Calculated properties

1. Ni3Cr2O6 (C2/m): r2SCAN+U ΔEf -1.69 eV per atom